RPBE//rev-vdW-DF2 predicts that AlCl2I on η2-CuAl(001) with mixed Al/Cu termination (cell axes ordered b < c < a) (remark: the same calculation in rev-vdW-DF2 missed its lab check on binding energies) has a harmonic ΔG_ads at 200 °C, 10 Pa of -0.03 eV, a harmonic ΔG_ads at 300 °C, 10 Pa of 0.24 eV and a harmonic ΔG_ads at 400 °C, 10 Pa of 0.51 eV.
optB88-vdW//rev-vdW-DF2 gives Ni(iPr-dad)2 adsorbed on Al-terminated NiAl(100) (iPr-dad: 1,4-diisopropyl-1,4-diazabutadiene) (remark: the same calculation in rev-vdW-DF2 missed its lab check on binding energies) a harmonic ΔG_ads at 200 °C, 10 Pa of -1.34 eV, a harmonic ΔG_ads at 300 °C, 10 Pa of -1.00 eV and a harmonic ΔG_ads at 400 °C, 10 Pa of -0.66 eV.
rev-vdW-DF2 gives Al(C2H5)2(dmap) adsorbed on Al-terminated Ni2Al3(10-11) (dmap: 1-dimethylamino-2-propoxide) (remark: this method missed its lab check on binding energies) a harmonic ΔG_ads at 200 °C, 10 Pa of -0.52 eV, a harmonic ΔG_ads at 300 °C, 10 Pa of -0.23 eV and a harmonic ΔG_ads at 400 °C, 10 Pa of 0.06 eV.
optB88-vdW//rev-vdW-DF2 gives SiCl3F* on Si-terminated ZrSi2(021) (c < a < b) (remark: the same calculation in rev-vdW-DF2 missed its lab check on binding energies) a harmonic ΔG_ads at 200 °C, 10 Pa of 0.75 eV, a harmonic ΔG_ads at 300 °C, 10 Pa of 0.99 eV and a harmonic ΔG_ads at 400 °C, 10 Pa of 1.22 eV.
optB88-vdW//rev-vdW-DF2 predicts that O2 adsorbed on the Al/Ru termination of RuAl(110) (remark: the same calculation in rev-vdW-DF2 missed its lab check on binding energies; some starts fell apart, so it may be short-lived) has a harmonic ΔG_ads at 200 °C, 10 Pa of -1.08 eV, a harmonic ΔG_ads at 300 °C, 10 Pa of -0.84 eV and a harmonic ΔG_ads at 400 °C, 10 Pa of -0.59 eV.
r²SCAN+rVV10//rev-vdW-DF2 gives Ir(EtCp)(chd) adsorbed on Ir(100) (chd: 1,3-cyclohexadiene) (remark: the same calculation in rev-vdW-DF2 missed its lab check on binding energies; an adsorbed state has a lower form, perhaps behind a barrier) a harmonic ΔG_ads at 200 °C, 10 Pa of -0.61 eV, a harmonic ΔG_ads at 300 °C, 10 Pa of -0.33 eV and a harmonic ΔG_ads at 400 °C, 10 Pa of -0.05 eV.
optB88-vdW//rev-vdW-DF2 predicts that CH3CH2NH2 adsorbed on Co/Si-terminated CoSi2(110) (remark: the same calculation in rev-vdW-DF2 missed its lab check on binding energies) has a harmonic ΔG_ads at 200 °C, 10 Pa of 0.01 eV, a harmonic ΔG_ads at 300 °C, 10 Pa of 0.27 eV and a harmonic ΔG_ads at 400 °C, 10 Pa of 0.52 eV.
optB88-vdW//rev-vdW-DF2 gives HCHO adsorbed on N-terminated ε-TaN(10-11) (remark: the same calculation in rev-vdW-DF2 missed its lab check on binding energies) a harmonic ΔG_ads at 200 °C, 10 Pa of -1.89 eV, a harmonic ΔG_ads at 300 °C, 10 Pa of -1.62 eV and a harmonic ΔG_ads at 400 °C, 10 Pa of -1.36 eV.